Relaxed structures from a DFT study of the etch step (*O)3SiF + H(g) → (*O)2SiF• + *OH (H• breaking the Si-O back bond, from the O side) on α-cristobalite SiO2(101) with 4.9 F per nm²

They can include metastable forms, forms that only their symmetry keeps from distorting, and reference structures, such as a clean host or a free molecule. Many lattices were held, and may come from another functional. Learned potentials proposed many of the starting structures, and made any amorphous part.

A slab (8 F, 9 H, 56 O and 32 Si atoms, net moment 1 μB), relaxed in r2SCAN+rVV10 with the first 40 atoms held:
105
Lattice="12.8567 0 0 -2.0524 12.6918 0 0 0 22.5" pbc="T T F"
H 7.08 2.814 6
H 3.353 5.987 6
H -0.375 9.16 6
H 8.755 12.333 6
H 1.73 0.184 6.474
H 10.859 3.357 6.474
H 7.132 6.53 6.474
H 3.405 9.703 6.474
O 5.86 1.102 7.332
O 2.133 4.275 7.332
O 11.262 7.448 7.332
O 7.535 10.621 7.332
Si 6.589 2.542 7.355
Si 2.862 5.715 7.355
Si -0.866 8.888 7.355
Si 8.264 12.061 7.355
Si 2.254 0.295 7.843
O 9.267 0.518 7.774
Si 11.383 3.467 7.843
O 5.539 3.691 7.774
Si 7.656 6.64 7.843
O 1.812 6.864 7.774
Si 3.929 9.813 7.843
O 10.941 10.037 7.774
O 0 2.816 7.898
O 9.129 5.989 7.898
O 5.402 9.162 7.898
O 1.675 12.335 7.898
Si 5.232 0.017 8.345
O 2.383 1.84 8.29
Si 1.505 3.19 8.345
O 11.512 5.013 8.29
Si 10.634 6.363 8.345
O 7.785 8.186 8.29
Si 6.907 9.536 8.345
O 4.058 11.358 8.29
O 7.806 2.577 8.414
O 4.078 5.75 8.414
O 0.351 8.923 8.414
O 9.481 12.096 8.414
Si 9.104 1.719 8.846
Si 5.376 4.892 8.846
Si 1.649 8.065 8.846
Si 10.779 11.238 8.846
O 10.408 2.674 8.867
O 6.681 5.847 8.867
O 2.954 9.02 8.867
O -0.773 12.193 8.867
O 5.265 0.647 9.833
O 1.538 3.82 9.833
O 10.665 6.99 9.834
O 6.938 10.166 9.833
O 8.902 1.122 10.33
O 5.171 4.297 10.33
O 1.446 7.47 10.331
O 10.575 10.643 10.33
Si 4.708 0.371 11.321
O 0.241 2.108 11.315
Si 0.983 3.544 11.323
O 9.369 5.277 11.32
Si 10.11 6.713 11.324
O 5.638 8.452 11.311
Si 6.381 9.887 11.322
O 1.91 11.629 11.313
O 3.664 1.53 11.729
O -0.062 4.703 11.731
O 9.065 7.873 11.731
O 5.334 11.042 11.734
Si 9.515 1.273 11.819
Si 5.785 4.451 11.819
Si 2.057 7.625 11.822
Si -1.67 10.795 11.821
O 10.987 0.614 11.884
O 7.255 3.787 11.881
O 3.526 6.961 11.89
O -0.2 10.132 11.887
O 9.657 2.826 12.24
O 5.932 6.005 12.234
O 2.204 9.18 12.236
O -1.52 12.35 12.236
Si 12.494 0.991 12.306
Si 8.761 4.16 12.31
Si 5.035 7.337 12.306
Si 1.307 10.512 12.306
O 5.923 0.407 12.384
O 2.195 3.582 12.388
O 11.323 6.755 12.387
O 7.594 9.924 12.386
O 8.537 0.491 12.83
Si 3.502 2.734 12.794
O 4.801 3.681 12.834
Si -0.227 5.907 12.796
O 1.072 6.854 12.835
Si 8.902 9.078 12.795
O 10.201 10.025 12.833
Si 5.175 12.249 12.796
F 12.53 1.558 13.773
F 8.793 4.728 13.777
F 5.074 7.906 13.772
F 1.345 11.084 13.771
F 3.3 2.141 14.232
F -0.431 5.316 14.233
F 8.699 8.488 14.233
F 4.969 11.666 14.236
H 6.94 2.191 14.504

A slab (8 F, 9 H, 56 O and 32 Si atoms, net moment 1 μB), relaxed in r2SCAN+rVV10 with the first 40 atoms held:
105
Lattice="12.8567 0 0 -2.0524 12.6918 0 0 0 22.5" pbc="T T F"
H 7.08 2.814 6
H 3.353 5.987 6
H -0.375 9.16 6
H 8.755 12.333 6
H 1.73 0.184 6.474
H 10.859 3.357 6.474
H 7.132 6.53 6.474
H 3.405 9.703 6.474
O 5.86 1.102 7.332
O 2.133 4.275 7.332
O 11.262 7.448 7.332
O 7.535 10.621 7.332
Si 6.589 2.542 7.355
Si 2.862 5.715 7.355
Si -0.866 8.888 7.355
Si 8.264 12.061 7.355
Si 2.254 0.295 7.843
O 9.267 0.518 7.774
Si 11.383 3.467 7.843
O 5.539 3.691 7.774
Si 7.656 6.64 7.843
O 1.812 6.864 7.774
Si 3.929 9.813 7.843
O 10.941 10.037 7.774
O 0 2.816 7.898
O 9.129 5.989 7.898
O 5.402 9.162 7.898
O 1.675 12.335 7.898
Si 5.232 0.017 8.345
O 2.383 1.84 8.29
Si 1.505 3.19 8.345
O 11.512 5.013 8.29
Si 10.634 6.363 8.345
O 7.785 8.186 8.29
Si 6.907 9.536 8.345
O 4.058 11.358 8.29
O 7.806 2.577 8.414
O 4.078 5.75 8.414
O 0.351 8.923 8.414
O 9.481 12.096 8.414
Si 5.378 4.893 8.844
Si 1.65 8.066 8.844
Si 10.779 11.238 8.845
Si 9.1 1.712 8.858
O 10.407 2.67 8.867
O 6.682 5.848 8.869
O 2.953 9.023 8.868
O -0.773 12.195 8.868
O 5.268 0.67 9.821
O 1.55 3.833 9.827
O 10.685 6.985 9.836
O 6.891 10.191 9.822
O 8.888 1.113 10.343
O 5.186 4.297 10.333
O 1.457 7.473 10.332
O 10.598 10.639 10.332
Si 4.73 0.448 11.316
O 0.351 2.082 11.334
Si 1.015 3.549 11.32
O 9.478 5.214 11.322
Si 10.177 6.67 11.334
O 5.791 8.394 11.35
Si 6.474 9.863 11.346
O 2.094 11.643 11.407
O 11.061 0.609 11.743
O 3.576 1.522 11.691
O -0.055 4.675 11.742
Si 9.561 1.217 11.813
O 7.309 3.777 11.849
Si 5.83 4.415 11.812
O 3.596 6.966 11.813
Si 2.116 7.609 11.803
O 9.109 7.782 11.787
O -0.083 10.179 11.783
Si -1.585 10.771 11.798
O 5.453 10.96 11.954
O 2.267 9.155 12.247
O 5.998 0.716 12.311
Si 12.533 0.961 12.275
O 9.689 2.769 12.255
Si 8.82 4.115 12.299
O 5.947 5.949 12.293
Si 5.091 7.31 12.308
O 7.798 9.942 12.261
Si 1.401 10.507 12.311
O -1.483 12.317 12.257
O 2.239 3.661 12.376
O 11.406 6.758 12.378
Si 3.494 2.74 12.756
O 4.869 3.577 12.808
Si -0.161 5.894 12.799
O 1.164 6.805 12.824
Si 9.017 9.046 12.786
O 10.374 9.913 12.821
O 8.727 0.41 12.916
H 5.832 1.135 13.162
Si 5.655 11.891 13.3
F 12.485 1.521 13.746
F 8.823 4.689 13.766
F 5.055 7.88 13.774
F 1.354 11.026 13.796
F 3.307 2.125 14.191
F -0.366 5.32 14.244
F 8.741 8.538 14.243
F 6.406 11.015 14.404

A slab (8 F, 9 H, 56 O and 32 Si atoms, net moment 1 μB), relaxed in r2SCAN+rVV10 with the first 40 atoms held:
105
Lattice="12.8567 0 0 -2.0524 12.6918 0 0 0 22.5" pbc="T T F"
H 7.08 2.814 6
H 3.353 5.987 6
H -0.375 9.16 6
H 8.755 12.333 6
H 1.73 0.184 6.474
H 10.859 3.357 6.474
H 7.132 6.53 6.474
H 3.405 9.703 6.474
O 5.86 1.102 7.332
O 2.133 4.275 7.332
O 11.262 7.448 7.332
O 7.535 10.621 7.332
Si 6.589 2.542 7.355
Si 2.862 5.715 7.355
Si -0.866 8.888 7.355
Si 8.264 12.061 7.355
Si 2.254 0.295 7.843
O 9.267 0.518 7.774
Si 11.383 3.467 7.843
O 5.539 3.691 7.774
Si 7.656 6.64 7.843
O 1.812 6.864 7.774
Si 3.929 9.813 7.843
O 10.941 10.037 7.774
O 0 2.816 7.898
O 9.129 5.989 7.898
O 5.402 9.162 7.898
O 1.675 12.335 7.898
Si 5.232 0.017 8.345
O 2.383 1.84 8.29
Si 1.505 3.19 8.345
O 11.512 5.013 8.29
Si 10.634 6.363 8.345
O 7.785 8.186 8.29
Si 6.907 9.536 8.345
O 4.058 11.358 8.29
O 7.806 2.577 8.414
O 4.078 5.75 8.414
O 0.351 8.923 8.414
O 9.481 12.096 8.414
Si 9.104 1.719 8.845
Si 5.376 4.892 8.846
Si 1.649 8.065 8.846
Si 10.779 11.238 8.846
O 10.409 2.673 8.867
O 6.681 5.847 8.868
O 2.954 9.02 8.867
O -0.773 12.193 8.868
O 5.263 0.647 9.833
O 1.538 3.821 9.833
O 10.666 6.992 9.834
O 6.937 10.168 9.833
O 8.899 1.126 10.331
O 5.172 4.298 10.331
O 1.446 7.471 10.331
O 10.576 10.643 10.331
Si 4.71 0.374 11.324
O 0.242 2.111 11.317
Si 0.984 3.547 11.323
O 9.371 5.28 11.32
Si 10.11 6.718 11.323
O 5.64 8.455 11.314
Si 6.381 9.891 11.322
O 1.914 11.631 11.322
O 3.666 1.534 11.731
O -0.062 4.706 11.729
O 9.064 7.875 11.73
O 5.332 11.046 11.733
Si 9.515 1.276 11.82
Si 5.786 4.454 11.82
Si 2.058 7.625 11.821
Si -1.669 10.797 11.821
O 10.987 0.618 11.878
O 7.256 3.791 11.879
O 3.528 6.962 11.886
O -0.199 10.135 11.889
O 9.657 2.83 12.24
O 5.933 6.008 12.234
O 2.205 9.18 12.235
O -1.522 12.352 12.236
Si 12.492 0.994 12.305
Si 8.762 4.164 12.308
Si 5.036 7.339 12.306
Si 1.309 10.512 12.31
O 5.928 0.416 12.383
O 2.197 3.587 12.386
O 11.324 6.759 12.386
O 7.595 9.93 12.384
O 8.539 0.494 12.832
Si 3.503 2.738 12.796
O 4.803 3.684 12.836
Si -0.227 5.909 12.795
O 1.074 6.854 12.835
Si 8.901 9.081 12.794
O 10.202 10.025 12.833
Si 5.177 12.254 12.795
F 12.523 1.558 13.773
F 8.792 4.732 13.775
F 5.072 7.906 13.773
F 1.344 11.075 13.779
F 3.297 2.146 14.233
F -0.434 5.317 14.232
F 8.694 8.49 14.232
F 4.969 11.667 14.234
H 6.974 2.379 14.551

A slab (8 F, 9 H, 56 O and 32 Si atoms, net moment 1 μB), relaxed in r2SCAN+rVV10 with the first 40 atoms held:
105
Lattice="12.8567 0 0 -2.0524 12.6918 0 0 0 22.5" pbc="T T F"
H 7.08 2.814 6
H 3.353 5.987 6
H -0.375 9.16 6
H 8.755 12.333 6
H 1.73 0.184 6.474
H 10.859 3.357 6.474
H 7.132 6.53 6.474
H 3.405 9.703 6.474
O 5.86 1.102 7.332
O 2.133 4.275 7.332
O 11.262 7.448 7.332
O 7.535 10.621 7.332
Si 6.589 2.542 7.355
Si 2.862 5.715 7.355
Si -0.866 8.888 7.355
Si 8.264 12.061 7.355
Si 2.254 0.294 7.843
O 9.266 0.518 7.774
Si 11.383 3.467 7.843
O 5.539 3.691 7.774
Si 7.656 6.64 7.843
O 1.812 6.864 7.774
Si 3.929 9.813 7.843
O 10.942 10.037 7.774
O 0 2.816 7.898
O 9.129 5.989 7.898
O 5.402 9.162 7.898
O 1.675 12.335 7.898
Si 5.232 0.017 8.345
O 2.383 1.84 8.29
Si 1.505 3.19 8.345
O 11.512 5.013 8.29
Si 10.634 6.363 8.345
O 7.785 8.186 8.29
Si 6.907 9.536 8.345
O 4.058 11.358 8.29
O 7.806 2.577 8.414
O 4.078 5.75 8.414
O 0.351 8.923 8.414
O 9.48 12.096 8.414
Si 5.378 4.891 8.848
Si 1.65 8.066 8.845
Si 10.78 11.24 8.843
Si 9.102 1.715 8.851
O 10.407 2.672 8.865
O 6.681 5.847 8.868
O 2.955 9.024 8.876
O -0.771 12.193 8.868
O 5.258 0.644 9.833
O 1.536 3.829 9.83
O 10.66 6.997 9.832
O 6.935 10.156 9.835
O 8.892 1.115 10.33
O 5.176 4.295 10.333
O 1.449 7.478 10.333
O 10.594 10.646 10.33
Si 4.729 0.44 11.34
O 0.184 2.151 11.302
Si 0.953 3.571 11.312
O 9.306 5.346 11.337
Si 10.087 6.76 11.323
O 5.732 8.333 11.289
Si 6.354 9.834 11.308
O 2.073 11.63 11.444
H 4.271 10.551 11.59
O 3.56 1.513 11.662
O -0.073 4.752 11.702
O 9.068 7.95 11.71
O 5.172 10.876 11.707
Si 9.499 1.298 11.818
Si 5.773 4.394 11.834
Si 2.063 7.626 11.822
Si -1.658 10.842 11.817
O 10.962 0.614 11.892
O 7.253 3.753 11.896
O 3.533 6.963 11.883
O -0.168 10.209 11.888
O 9.691 2.873 12.158
O 2.226 9.186 12.233
O -1.519 12.401 12.21
Si 12.464 1.022 12.296
Si 8.758 4.174 12.298
O 5.903 5.93 12.314
Si 5.053 7.288 12.312
O 5.919 0.692 12.38
O 2.157 3.593 12.389
O 11.304 6.789 12.385
O 7.563 9.986 12.367
Si 1.337 10.526 12.358
Si 3.444 2.698 12.762
O 4.772 3.6 12.81
Si -0.244 5.938 12.784
O 1.061 6.883 12.837
Si 8.885 9.154 12.774
O 10.199 10.086 12.829
O 8.535 0.584 12.877
Si 7.055 0.347 13.496
F 12.512 1.586 13.764
F 8.8 4.697 13.78
F 5.071 7.923 13.753
F 1.341 11.022 13.85
F 3.237 2.07 14.184
F -0.448 5.334 14.216
F 8.676 8.56 14.211
F 6.868 1.448 14.631

A slab (8 F, 9 H, 56 O and 32 Si atoms, net moment 1 μB), relaxed in r2SCAN+rVV10 with the first 40 atoms held:
105
Lattice="12.8567 0 0 -2.0524 12.6918 0 0 0 22.5" pbc="T T F"
H 7.08 2.814 6
H 3.353 5.987 6
H -0.375 9.16 6
H 8.755 12.333 6
H 1.73 0.184 6.474
H 10.859 3.357 6.474
H 7.132 6.53 6.474
H 3.405 9.703 6.474
O 5.86 1.102 7.332
O 2.133 4.275 7.332
O 11.262 7.448 7.332
O 7.535 10.621 7.332
Si 6.589 2.542 7.355
Si 2.862 5.715 7.355
Si -0.866 8.888 7.355
Si 8.264 12.061 7.355
Si 2.254 0.295 7.843
O 9.267 0.518 7.774
Si 11.383 3.467 7.843
O 5.539 3.691 7.774
Si 7.656 6.64 7.843
O 1.812 6.864 7.774
Si 3.929 9.813 7.843
O 10.941 10.037 7.774
O 0 2.816 7.898
O 9.129 5.989 7.898
O 5.402 9.162 7.898
O 1.675 12.335 7.898
Si 5.232 0.017 8.345
O 2.383 1.84 8.29
Si 1.505 3.19 8.345
O 11.512 5.013 8.29
Si 10.634 6.363 8.345
O 7.785 8.186 8.29
Si 6.907 9.536 8.345
O 4.058 11.358 8.29
O 7.806 2.577 8.414
O 4.078 5.75 8.414
O 0.351 8.923 8.414
O 9.481 12.096 8.414
Si 5.378 4.893 8.843
Si 1.651 8.067 8.846
Si 10.781 11.24 8.844
Si 9.102 1.714 8.856
O 10.407 2.67 8.868
O 6.681 5.849 8.868
O 2.954 9.023 8.868
O -0.773 12.196 8.868
O 5.235 0.679 9.81
O 1.55 3.822 9.831
O 10.686 6.978 9.838
O 6.888 10.194 9.825
O 8.895 1.124 10.349
O 5.193 4.296 10.331
O 1.467 7.476 10.334
O 10.602 10.645 10.333
Si 4.771 0.479 11.34
O 0.304 2.07 11.311
Si 1.005 3.525 11.319
O 9.404 5.229 11.296
Si 10.164 6.656 11.33
O 5.808 8.404 11.367
Si 6.503 9.865 11.356
O 2.203 11.66 11.537
O 3.568 1.522 11.675
O -0.064 4.657 11.732
O -0.034 10.238 11.73
O 11.029 0.591 11.815
Si 9.556 1.251 11.825
Si 5.802 4.418 11.823
O 3.604 6.972 11.827
Si 2.116 7.608 11.811
O 9.115 7.781 11.789
Si -1.551 10.781 11.785
O 7.272 3.723 11.886
O 5.523 10.966 12.026
H 6.53 1.581 12.214
O 9.704 2.81 12.231
O 6.003 0.784 12.329
Si 12.523 0.962 12.29
Si 8.791 4.126 12.294
O 5.965 5.953 12.282
Si 5.101 7.312 12.315
O 2.265 9.146 12.272
O 7.848 9.949 12.252
O -1.495 12.32 12.27
O 2.209 3.616 12.391
O 11.384 6.712 12.384
Si 1.429 10.518 12.355
Si 3.484 2.709 12.773
O 4.822 3.608 12.809
Si -0.165 5.868 12.795
O 1.153 6.791 12.813
Si 9.065 9.047 12.783
O 10.436 9.888 12.809
O 8.623 0.546 12.928
Si 5.944 11.8 13.392
F 12.502 1.544 13.752
F 8.8 4.71 13.755
F 5.081 7.873 13.786
F 1.283 10.959 13.855
F 3.279 2.11 14.206
F -0.358 5.296 14.242
F 8.775 8.566 14.246
F 4.689 11.964 14.338
